Computed values

With DLPNO-CCSD(T)/CBS//B3LYP-D4 plus ωB97M-V/SMD solvation, we obtain for F⁻-induced Ge-Ge bond breaking in GeH2(GeH3)-GeH3 (a germanium cluster model) in water (microsolvated by 3 additional H2O, c(etchant) = 1 mol/L, direct path without an adduct) (remark: this method missed its lab check; the change with temperature is unreliable; ωB97M-V's barriers for Ge and SiGe are far above those from measured etch rates) a log10 of the reaction rate per bond in 1/s from the Eyring equation at 80 °C with 1 M etchant of -15.0.
With RPBE//rev-vdW-DF2, we obtain for the reaction Ti(CH3)Cl3* → TiCl3* + CH3* on Si-terminated C54-TiSi2(111) (remark: the surface itself rearranges) an activation energy from the adsorbed reactant of 0.42 eV and a saddle-point energy with respect to the gaseous reactant of 0.51 eV.
With RPBE, we obtain for the twin boundary with (311) boundary plane in MoSi2 (C11b structure) (remark: not checked against measurements) a work of separation of the interface of 2.42 J/m2.
Calculations on the reaction W(CO)* → W* + CO* on Si-terminated tetragonal WSi2(112) with harmonic transition-state theory on RPBE//rev-vdW-DF2 yield a log10 of the forward rate constant in s⁻¹ at 200 °C of -3.7, a log10 of the forward rate constant in s⁻¹ at 300 °C of -1.0, a log10 of the forward rate constant in s⁻¹ at 400 °C of 0.9 and a log10 of the site-normalized backward rate constant in s⁻¹ at unit coverages, 300 °C of 12.5.
With transition-state theory on r2SCAN+rVV10, we obtain for the reaction C4H9S* → C4H9* + S* at a full inhibitor layer of butanethiol (bound by BuSH → C4H9S* + ½ H2; 6.1 per nm²) on pristine Co(0001) (cell footprint 1.47 nm²) (remark: this method missed its lab check on layers' densities and losses; other bonds change too) an Arrhenius activation energy Ea,f of the forward step, T = 250 °C of 0.94 eV, a decadic logarithm of the prefactor k0 (in s⁻¹) for the forward step at 250 °C of 13.2, a log10 of the forward reaction rate constant in s⁻¹, T = 250 °C of 4.1 and a log10 of the gross forward rate per site in s⁻¹ at 250 °C, not corrected for the reverse reaction of 4.1.
With transition-state theory on rev-vdW-DF2//r2SCAN+rVV10, we obtain for the etch step (*Si)2(*SiCl)SiCl + HCl(g) → (*Si)(*SiCl)SiCl2 + *SiH (HCl breaking the Si-Si back bond; biaxially strained by -2%) on silicon (100) surface in the 2×1 reconstruction with one chlorine atom at each end of every dimer (computational cell spanning 1.14 nm² in the surface plane) (remark: r2SCAN+rVV10 missed its lab check on barriers; a higher saddle may lie on the way; a lower path may exist) a log₁₀ of the barrier-crossing rate (s⁻¹ per free site) from the gas phase at 25 °C and 1 Torr of -22.5, a log₁₀ of the barrier-crossing rate (s⁻¹ per free site) from the gas phase at 250 °C and 1 Torr of -11.6, a log₁₀ of the barrier-crossing rate (s⁻¹ per free site) from the gas phase at 600 °C and 1 Torr of -5.7 and a base-10 logarithm of the first-order rate constant in s⁻¹ for reaction of the adsorbed reactant at 25 °C of -16.3.
With ωB97M-V//r2SCAN+rVV10, we obtain for methoxo(methyl)bis(methylcyclopentadienyl)hafnium adsorbed on OH-terminated amorphous Al2O3 (7.2 OH nm⁻²) (cell footprint 2.22 nm²) (remark: not checked against measurements; includes a rearrangement of the surface; one patch of a glass that a learned potential made; the slab has a lower form) a ΔE_ads for the molecularly adsorbed state (negative = stable) of -1.59 eV.
Calculations on an O atom (bonded to 3 In and 1 Ga; 3.61 Å from the defect) at an O vacancy holding one H (charge -1; as H on metal; the missing O was bonded to 4 In; nearest metals In at 1.9 Å, In at 2.0 Å, In at 2.5 Å, In at 2.7 Å and Ga at 3.6 Å) in low-density non-crystalline InGaZnO4 (mass density 5.53 g/cm³) with LAK on r2SCAN geometries (remark: such values missed their lab check; a learned potential made the glass; metals trap two of the electrons, and in HSE06 such forms are almost never as stable as charge +1; includes a lasting rearrangement of the glass) yield a ¹⁷O quadrupole coupling constant (C_Q) of 2.79 MHz.
Calculations on Mg-substituted polar orthorhombic HfO2 with Mg on 3.12% of cation sites and 1.56% of the O sites vacant to compensate it (zero external stress, single Hf31MgO63 SQS cell, concerted ferroelectric switching by O migration across the cation layers via Pbcm) with r2SCAN+rVV10 (remark: this method missed its lab check; real films switch at far lower fields) yield a forward intrinsic coercive field (maximum-slope estimate from the switching path) of 17.3 MV/cm and an Ec,int from the path's maximum slope, backward direction of 17.3 MV/cm.
Calculations on the point defect V_{N} in beta-Si3N4 (space group P6_3/m, no. 176) (charge 0, spin 1/2, on the N site with 3 Si at a mean 1.73 Å, about Cs symmetry, nucleus: N with 3 Si at 1.73 to 1.76 Å, 4.25 Å from the atom with the most spin, mean of 2 alike) with HSE06 hybrid DFT yield a ¹⁴N isotropic hyperfine coupling constant of 7.20 MHz, a dipolar hyperfine coupling T of ¹⁴N (A∥ = A_iso + 2T) of 1.01 MHz, a ¹⁴N nuclear quadrupole coupling constant of -2.41 MHz, an EFG asymmetry parameter η of 0.17, a Voronoi spin population of the atom of 0.021 electrons and an atomic s spin population ρs (PAW sphere) of 0.002 electrons.
Calculations on the reaction H2* → 2 H* on Ir(111) precovered with 7.8 F per nm² (1.03 nm² cell) with optB88-vdW//rev-vdW-DF2 (remark: the same calculation in rev-vdW-DF2 missed its lab check on clean surfaces' barriers) yield an ETS − E(separately adsorbed products) of 0.29 eV and a saddle-point energy with respect to the gaseous reactant of -0.57 eV.
Calculations on the CH2C(O)CHNC* fragmentation step giving CH2C(CH)O* + CN* on an Cu(111) slab with rev-vdW-DF2 (remark: this method missed its lab check) yield an activation energy from the adsorbed reactant of 1.29 eV.
With rev-vdW-DF2, we obtain for the band of the wag of OH2 bonded to Hf (mixed with the rock of OH2 bonded to Hf; bend of OH bonded to two Hf; the lower in wavenumber of 2 such; one mode per cell) on hydroxylated (-111) surface of monoclinic HfO2 with 2.3 terminal OH/nm², 2.3 bridging OH/nm² and 2.3 H2O/nm² (cell covering 1.3 square nanometres) (remark: such values missed their lab check in r2SCAN+rVV10) a harm. freq. of 706 cm-1.
Calculations on the reaction Al(CH3CH(CH2)CH3)3F* + TiF3* → Al(CH3CH(CH2)CH3)2F* + Ti(CH3CH(CH2)CH3)F3* on Al-terminated γ-TiAl(110) with rev-vdW-DF2 (remark: this method missed its lab check) yield a ΔE‡ from the separately adsorbed reactants of 0.33 eV.
With harmonic transition-state theory on rev-vdW-DF2, we obtain for the bond-breaking step MoO2Cl2* → MoO2Cl* + Cl* on silicon-precovered molybdenum (110), 10.7 Si nm⁻² (1.12 nm² of surface per periodic cell) (remark: this method missed its lab check on clean surfaces' barriers; an adsorbed state may be short-lived; may be too fast, as any rise to the separated fragments isn't counted) a log10 of the forward rate constant in s⁻¹ at 200 °C of 9.8, a log10 of the forward rate constant in s⁻¹ at 300 °C of 10.3 and a log10 of the forward rate constant in s⁻¹ at 400 °C of 10.7.
With scalar-relativistic MP2, we obtain for a pair of neutral Ca and Re atoms in vacuum (lowest-energy state found, with respect to the isolated atoms) (remark: not checked against measurements; lacks spin-orbit coupling, which matters here) a two-body interaction energy at 1.6 Å separation of 8.878 eV, a two-body interaction energy at 1.8 Å separation of 4.146 eV, a two-body interaction energy at 2 Å separation of 2.337 eV, a two-body interaction energy at 2.2 Å separation of 1.883 eV and a two-body interaction energy at 2.4 Å separation of 1.180 eV.
Calculations on the reaction Si-H* + SiMe3(NMe2) → Si-NMe2* + SiHMe3 (SiMe3(NMe2) = (dimethylamino)trimethylsilane) on α-cristobalite SiO2(101) with 4.9 Si-H per nm² (1.63 nm² cell) with HSE06-D3(BJ)//r2SCAN+rVV10 (remark: r2SCAN+rVV10 missed its lab check on barriers) yield an activation barrier from the adsorbed state of 1.44 eV and an energy of the transition state with respect to the separated reactants of 0.91 eV.
With r2SCAN+rVV10 on rescaled rev-vdW-DF2 geometries, we obtain for the Cl adatom on the mixed Ni/Si-terminated NiSi(111) surface (axes b < a < c, 1.3 Cl atoms/nm², most stable site) (remark: the same calculation in rev-vdW-DF2 missed its lab check on pure metals) an adsorption energy (Cl taken from gaseous HCl minus ½ H2, negative if exothermic) of -1.72 eV.
Calculations on the etch step *RuO2 + *Cl → RuO2Cl(g) (the Ru is an adatom, and takes Cl from the terrace) on Ru(0001) with 1.0×10¹⁴ cm⁻² Cl adsorbed on the terrace (simulation cell with a 1.01 nm² cross-section parallel to the surface) with r2SCAN+rVV10 (remark: the open-shell product is less sure) yield a ZPE correction to ΔEr to the separated products of -0.04 eV.
With rev-vdW-DF2//r2SCAN+rVV10, we obtain for the reaction Br* + H* → HBr(g) (recombinative desorption) at the two atoms of one dimer (Ge-Br and Ge-H) on otherwise clean Si(001)-2×1 (2.36 nm² cell) (remark: not checked against measurements) a reaction energy with products at infinite separation of 1.84 eV, a ΔEr to the adsorbed product state, prior to desorption of 1.46 eV and a desorption energy of the gaseous product of 0.37 eV.
Calculations on structurally amorphous W65C35 (structure obtained by quenching the liquid) with LDA on PBEsol geometries (remark: some light atoms bonded to each other; a learned potential made the glass) yield a density of states at the Fermi level of 0.47 states/(eV atom).
Calculations on the point defect B_{i} in NiAl (space group Pm-3m, no. 221) (most stable position, B coordination: 2 Ni + 4 Al, B precursor: B2H6, by-product: H2) with PBEsol on rescaled r2SCAN geometries (remark: not checked against measurements) yield an E_sol (no ZPE) of 2.85 eV and a ΔE_sol (with r2SCAN ZPE correction) of 2.54 eV.
Calculations on the aqueous cleavage of the Si-O bond of Si(NH2)(OH)2-OSiH3 (a cluster model of silicon oxynitride) by OH⁻ (3 further explicit waters, etchant at 1 mol/L, associative path) with LC-ωPBE-D3(BJ)/SMD//B3LYP-D4 (remark: this method missed its lab check) yield a G(reactant complex) − G(separated reactants) at 25 °C of 1.1 kJ mol⁻¹, a relative Gibbs energy of TS1 (Si-O bond forming and H transfer, 25 °C, separated reactants taken as zero) of 44.5 kJ mol⁻¹, a G_rel of the intermediate (adduct, 25 °C, separated reactants as reference) of 14.8 kJ mol⁻¹, a free energy of the second transition state (Si–O bond breaking) relative to the isolated reactants at 25 °C of 30.1 kJ mol⁻¹ and a ΔG of the product complex vs. separated reactants (25 °C) of -5.5 kJ mol⁻¹.
With PBEsol on r2SCAN geometries, we obtain for interstitial helium atom at an I₁-type stacking fault on (0001) in AlN (space group P6_3mc, no. 186) (defect charge of 0) (remark: not checked against measurements) a defect–fault interaction energy at the energetically preferred fault site, negative if attractive of 0.329 eV and a ΔE_seg (most favorable site near the fault, negative = segregation favored) of -0.003 eV.